DFT results

1. the reactant complex of the gas-phase reaction Al(CH3)3 + Si(OH)(NH2)3 → Al(OSi(NH2)3)(CH3)2 + CH4, singlet; second reactant: a molecular model of a silanol on nitride; surface modeled: silicon nitride: ωB97M-V//ωB97X-D3(BJ) (remark: not checked against measurements) enthalpy at 298 K relative to the separated reactants -107.5 kJ/mol